First-principles data

| Compound | Space group | Case | Method | Remark | Result |
|---|---|---|---|---|---|
| α-quartz SiO2 | P3221 | C on O's site next to interstitial Cu, charge 0, spin 1/2, about C1 symmetry, nucleus: O with 2 Si at 1.60 to 1.63 Å, 2.77 Å from the atom with the most spin | DD-PBE0 on HSE06 geometries | - | isotropic ¹⁷O hyperfine coupling a -17.0 MHz; axial ¹⁷O hyperfine coupling b (A∥ = a + 2b) -3.56 MHz; quadrupole coupling eQVzz/h of ¹⁷O -5.13 MHz; net spin on the atom (in its Voronoi cell) 0.023 electrons |
| a-InGaZnO (In:Ga:Zn = 5:1:6) | - | O atom (bonded to 3 In and 1 Zn; 2.72 Å from the defect) at interstitial H (charge -1; as a hydroxyl; nearest metals Zn at 2.4 Å, Zn at 2.5 Å, In at 2.6 Å, In at 2.6 Å and In at 3.1 Å) | r2SCAN | such values missed their lab check; a learned potential made the glass; it may ionize in a larger cell; metals trap two of the electrons, and in HSE06 such forms are almost never as stable as charge +1; includes a lasting rearrangement of the glass | quadrupole coupling C_Q of ¹⁷O 2.45 MHz; field-gradient asymmetry η 0.85 |
| the aqueous cleavage of the Si-N bond of SiF3-NHSiH3 (a cluster model of silicon nitride) by water | - | 3 further explicit waters, in pure water, associative path | ωB97M-V/SMD//B3LYP-D4 | this method missed its lab check | Gibbs energy of the reactant complex relative to the separated reactants (25 °C) 18.0 kJ/mol; Gibbs energy of the first transition state relative to the separated reactants (Si-O forms, 25 °C) 25.3 kJ/mol; Gibbs energy of the first intermediate relative to the separated reactants (adduct, 25 °C) 3.7 kJ/mol; Gibbs energy of the second intermediate relative to the separated reactants (adduct, 25 °C) 12.7 kJ/mol; Gibbs energy of the third transition state relative to the separated reactants (H transfer, 25 °C) 13.7 kJ/mol; Gibbs energy of the third intermediate relative to the separated reactants (adduct, 25 °C) -17.9 kJ/mol |
| gas-phase reaction TiCl3(NCO) → TiCl3 + NCO | - | - | a collision-limit estimate on ωB97M-V//PBE0-D3(BJ) | not checked against measurements; unsure, as CCSD(T) disagrees | log10 of an upper bound on the high-pressure rate constant in s⁻¹ (200 °C) -21.3; log10 of an upper bound on the high-pressure rate constant in s⁻¹ (300 °C) -14.4; log10 of an upper bound on the high-pressure rate constant in s⁻¹ (400 °C) -9.5 |
| COH* → CO* + H* on the Si-terminated CoSi₂(111) surface | - | - | rev-vdW-DF2 | this method missed its lab check | activation barrier from the adsorbed reactant 0.52 eV |
| Ge (Fd-3m) with Al on 0.781% of the Ge sites (3.4×10²⁰ cm⁻³) | - | periodic array of neutral dopants, at the undoped r2SCAN lattice, no spin-orbit coupling, conduction band edge taken at L | r2SCAN | not checked against measurements | number of free holes per dopant 1 |
| monoclinic HfO₂ | P2₁/c | Ti–vacancy complex (Ti_{Hf}–Vac_{O}), charge -1, spin 1/2, on the O site with 3 Hf at a mean 2.08 Å, about C1 symmetry, nucleus: Hf with 6 O at 2.03 to 2.27 Å, 3.31 Å from the atom with the most spin | PBEsol on HSE06 geometries | - | net spin on the atom (in its Voronoi cell) -0.020 electrons |
| gaseous Ru(allyl)2(cod) | - | name: bis(allyl)(1,5-cyclooctadiene)ruthenium | binary-encounter-Bethe (BEB) theory on Hartree-Fock orbitals with an ωB97M-V threshold | not checked against measurements; Hartree-Fock's electronic state may differ from DFT's | electron-impact ionization rate coefficient (Maxwellian electrons, kT = 2 eV) 1.5e-15 m³/s; electron-impact ionization rate coefficient (Maxwellian electrons, kT = 3 eV) 1e-14 m³/s; electron-impact ionization rate coefficient (Maxwellian electrons, kT = 5 eV) 5.8e-14 m³/s; electron-impact ionization rate coefficient (Maxwellian electrons, kT = 10 eV) 2.8e-13 m³/s |
| adsorbate-free Rh(111) | - | surface Rh atom (bonded to 9 Rh, and to Mo of the adsorbate; 0.1 Å above the adsorbate-free surface's top heavy atom) beside the adsorbed product of the step MoO2Cl2 → MoO2Cl* + Cl*, surface concentration Γ = 1.01 nm⁻² | PBEsol ΔSCF on r2SCAN+rVV10 geometries | its lab check passed, but had no case like this; the product may have lower forms | core-level Rh 3d5/2 binding energy (from the Fermi level, calibrated to one measured line) 307.09 eV; core-level Rh 3d5/2 binding-energy shift (relative to the substrate's own line) -0.13 eV |
| Cl-covered Si(001)-2×1 | - | reaction H2(g) + Cl* → H* + HCl(g) (exchange with a surface group; the two bonds swap partners) at a surface Si atom, 2.36 nm² cell | r2SCAN+rVV10 | not checked against measurements | adsorption energy before reaction (negative if bound) -0.03 eV; reaction energy (from the separated reactants to the separated products) 0.78 eV; reaction energy (from the separated reactants to the adsorbed products, before desorption) 0.64 eV; desorption energy of the gaseous product 0.14 eV |
| gas-phase reaction ZrCl3(NHEt) → ZrHCl3 + HN=CHMe | - | - | transition-state theory on CCSD(T)//PBE0-D3(BJ) | not checked against measurements; the saddle lies below the separated products | log10 of the high-pressure rate constant in s⁻¹ (200 °C) -6.2; log10 of the high-pressure rate constant in s⁻¹ (300 °C) -2.4; log10 of the high-pressure rate constant in s⁻¹ (400 °C) -0.1 |
| the reaction Ru(MeCp)2(g) + 6 N2H4(g) → Ru(s) + 12 HCN(g) + 13 H2(g) | - | - | rev-vdW-DF2 | this method missed its lab check, putting depositions too far uphill | electronic reaction energy 14.28 eV; reaction free energy with each gas at 1 bar (200 °C) -1.53 eV; reaction free energy with each gas at 1 bar (300 °C) -4.07 eV; reaction free energy with each gas at 1 bar (400 °C) -6.65 eV |